We ran transition-state theory on HSE06-D3(BJ)//r2SCAN+rVV10 on the reaction [C4H9O3P]H* + Ru(EtCp)2 → [C4H9O3P]Ru(EtCp)* + EtCpH (Ru(EtCp)2 = bis(ethylcyclopentadienyl)ruthenium) at a full inhibitor layer of butylphosphonic acid (bound by BuPO3H2 + OH* → PC4H10O3* + H2O; 3.3 per nm²), less one molecule per cell, on amorphous HfO2 with 6.7 OH per 100 Å² of surface (lateral cell area 1.19 nm², under 10 Pa of gas) (remark: not checked against measurements; from a constrained structure, not a true saddle; one patch of a glass that a learned potential made; with estimated vibrations) and found that its base-10 logarithm of the per-site net rate in s⁻¹ at 150 °C, assuming no competing reactions is -25.5, its base-10 logarithm of the per-site net rate in s⁻¹ at 250 °C, assuming no competing reactions is -19.3 and its base-10 logarithm of the per-site net rate in s⁻¹ at 350 °C, assuming no competing reactions is -16.5.
When the reaction [C2H3O2]* + Mo(MeCp)(CO)2(NO) → [C2H3O2]Mo(MeCp)(CO)(NO)* + CO (Mo(MeCp)(CO)2(NO) = dicarbonyl(methylcyclopentadienyl)(nitrosyl)molybdenum) at a full inhibitor layer of acetic acid (bound by AcOH + NH2* → C2H3O2* + NH3; 4.3 per nm²) on amorphous Si3N4 film surface with NH2 and NH site densities of 4.3 and 4.3 nm⁻², respectively (lateral cell area 1.16 nm², under 10 Pa of gas) is calculated with transition-state theory on rev-vdW-DF2//r2SCAN+rVV10 (remark: not checked against measurements; an unconfirmed saddle; its edge-sharing tetrahedra may be unusually reactive; one patch of a glass that a learned potential made; the slab has a lower form; with estimated vibrations), the base-10 logarithm of the per-site net rate in s⁻¹ at 150 °C, assuming no competing reactions is -16.3, the base-10 logarithm of the per-site net rate in s⁻¹ at 250 °C, assuming no competing reactions is -13.5 and the base-10 logarithm of the per-site net rate in s⁻¹ at 350 °C, assuming no competing reactions is -11.6.
We ran transition-state theory on ωB97M-V//r2SCAN+rVV10 on the reaction O-H* + Hf(MeCp)2Me(OMe) → O-Hf(MeCp)2Me* + MeOH (Hf(MeCp)2Me(OMe) = methoxo(methyl)bis(methylcyclopentadienyl)hafnium) at a full inhibitor layer of (dimethylamino)trimethylsilane (bound by SiMe3(NMe2) + H* → SiC3H9* + C2H7N; 2.8 per nm²), less one molecule per cell, on amorphous SiO2 with 4.1 OH per 100 Å² of surface (lateral cell area 1.45 nm², under 10 Pa of gas) (remark: not checked against measurements; an unconfirmed saddle; one patch of a glass that a learned potential made; the separated products may be too high; the slab has a lower form; with estimated vibrations) and found that its base-10 logarithm of the per-site net rate in s⁻¹ at 150 °C, assuming no competing reactions is -0.4, its base-10 logarithm of the per-site net rate in s⁻¹ at 250 °C, assuming no competing reactions is -0.6 and its base-10 logarithm of the per-site net rate in s⁻¹ at 350 °C, assuming no competing reactions is -1.0.
We ran transition-state theory on rev-vdW-DF2//r2SCAN+rVV10 on the reaction Hf(MeCp)2Me(OMe) → C14H19HfO* + H* (by C-H scission; Hf(MeCp)2Me(OMe) = methoxo(methyl)bis(methylcyclopentadienyl)hafnium) at a full inhibitor layer of butanethiol (bound by BuSH → C4H9* + S* + ½ H2; 2.7 per nm²) on bare W(110) (1.48 nm² cell, gas at 10 Pa) (remark: not checked against measurements; assumes that the H is carried off; with estimated vibrations) and found that its base-10 logarithm of the per-site net rate in s⁻¹ at 150 °C, assuming no competing reactions is -8.6, its base-10 logarithm of the per-site net rate in s⁻¹ at 250 °C, assuming no competing reactions is -7.8 and its base-10 logarithm of the per-site net rate in s⁻¹ at 350 °C, assuming no competing reactions is -7.2.
When the reaction C5H7O2* + H* → Hacac at a full inhibitor layer of acetylacetone (enol) (bound by Hacac + OH* → C5H7O2* + H2O; 3.6 per nm²) on amorphous Al2O3 with 7.2 OH per nm² (1.11 nm² cell) is calculated with transition-state theory on HSE06-D3(BJ)//r2SCAN+rVV10 (remark: r2SCAN+rVV10 missed its lab check on layers' densities and losses; one patch of a glass that a learned potential made; the loss may only thin the layer; the slab has a lower form), the base-10 logarithm of the per-site net rate in s⁻¹ at 150 °C, assuming no competing reactions is 1.9, the base-10 logarithm of the per-site net rate in s⁻¹ at 250 °C, assuming no competing reactions is 4.0, the base-10 logarithm of the per-site net rate in s⁻¹ at 350 °C, assuming no competing reactions is 5.5 and the base-10 logarithm of the per-site net rate in s⁻¹ at 450 °C, assuming no competing reactions is 6.6.
When the reaction C2H5O* + H* → EtOH at a full inhibitor layer of ethanol (bound by EtOH + OH* → C2H5O* + H2O; 3.4 per nm²) on amorphous WO3 with 4.1 OH per nm² (a model of tungsten's native oxide) (1.46 nm² cell) is calculated with transition-state theory on optB88-vdW//r2SCAN+rVV10 (remark: r2SCAN+rVV10 missed its lab check on layers' densities and losses; may be too low, as electrons probably enter the slab's coarsely sampled conduction band; one patch of a glass that a learned potential made; the loss may only thin the layer), the base-10 logarithm of the per-site net rate in s⁻¹ at 150 °C, assuming no competing reactions is -6.1, the base-10 logarithm of the per-site net rate in s⁻¹ at 250 °C, assuming no competing reactions is -1.4, the base-10 logarithm of the per-site net rate in s⁻¹ at 350 °C, assuming no competing reactions is 1.7 and the base-10 logarithm of the per-site net rate in s⁻¹ at 450 °C, assuming no competing reactions is 4.0.
When the reaction C5H4N* + H2 → pyridine + H* at a full inhibitor layer of pyridine (bound by pyridine → C5H4N* + ½ H2; 4.7 per nm²) on bare Cu(111) (1.48 nm² cell, gas at 10 Pa) is calculated with transition-state theory on rev-vdW-DF2//r2SCAN+rVV10 (remark: r2SCAN+rVV10 missed its lab check on layers' densities and losses), the base-10 logarithm of the per-site net rate in s⁻¹ at 150 °C, assuming no competing reactions is -6.6, the base-10 logarithm of the per-site net rate in s⁻¹ at 250 °C, assuming no competing reactions is -4.7, the base-10 logarithm of the per-site net rate in s⁻¹ at 350 °C, assuming no competing reactions is -3.5 and the base-10 logarithm of the per-site net rate in s⁻¹ at 450 °C, assuming no competing reactions is -2.6.
When the reaction SiH3(NiPr2) → SiH2(NiPr2)* + H* (SiH3(NiPr2) = (diisopropylamino)silane) on pristine Mo(110) (lateral cell area 1.12 nm², under 10 Pa of gas) is calculated with transition-state theory on r2SCAN+rVV10 (remark: this method missed its lab check on sticking probabilities; an upper limit; no saddle was found), the base-10 logarithm of the per-site net rate in s⁻¹ at 150 °C, assuming no competing reactions is 4.3, the base-10 logarithm of the per-site net rate in s⁻¹ at 250 °C, assuming no competing reactions is 4.3, the base-10 logarithm of the per-site net rate in s⁻¹ at 350 °C, assuming no competing reactions is 4.3 and the base-10 logarithm of the per-site net rate in s⁻¹ at 450 °C, assuming no competing reactions is 4.2.